Calculated properties

DFT-HSE06 run on As dangling bond (backed by one As, one Ga and one In) with added SH near the interface of Al2O3 on As-terminated In0.5Ga0.5As(001), at a depth of 0.9 Å in In0.5Ga0.5As, measured from interface 1 between its upper As-terminated (001) face and Al2O3 (remark: one site in one model; shallow levels aren't counted; a lower structure may be missing; the passivant also bonds to other atoms) finished: stable charge across the gap of In0.5Ga0.5As = 0.00 e